Computed values

We ran r²SCAN on Si3Ge (P-4m2) doped with aluminum to 1.9×10²⁰ cm⁻³ (0.521% of the silicon sites) (ordered alloy, periodic array of neutral dopants, site beside 2 Si and 2 Ge, at the undoped r2SCAN lattice, site symmetry mm2, no spin-orbit coupling) (remark: not checked against measurements; another form is close in energy, and other methods may prefer it) and found that its energy of the conduction valley at 0.33 along Γ→Z above the CBM, undoped host is 0.189 eV and its change on doping of the conduction-band valley energy at 0.33 from Γ to Z relative to E_C is 0.002 eV.